Simulation summary

Calculations on Sn4S2OSe3Te2 (Pm) (+2.4% (001) biaxial strain) with r2SCAN+rVV10 yield a cell volume per atom of 26 A^3/atom. With rVV10, we obtain for BiAsTe3 (C2/m) a cell volume per atom of 33 A^3/atom. With rev-vdW-DF2, we obtain for SbAsTe3 (C2/m) a cell volume per atom of 31 A^3/atom. Calculations on Ti2SnPb3O9 (P4/mmm) (1.5 GPa) with r²SCAN yield a cell volume per atom of 13 A^3/atom.